ScHfN2 (P4/mmm) by HSE06 (remark: doubtful: it includes the strain energy of another functional's geometry) -> formation enthalpy -2.08 eV per atom